Computed values

At the r2SCAN+rVV10 level, O-doped 2H-MoS<sub>2</sub> (P63/mmc) with 2.08% of S sites substituted (7.7×10²⁰ cm⁻³) (bulk van der Waals crystal, ordered neutral dopants, lattice fixed at undoped-host r2SCAN+rVV10 values, 3m site) (remark: not checked against measurements) shows an average distance from O to its nearest neighbors of 2.068 Å, an O displacement from the substitutional site of 0.50 Å and an average bond length of the replaced host atom before doping of 2.405 Å.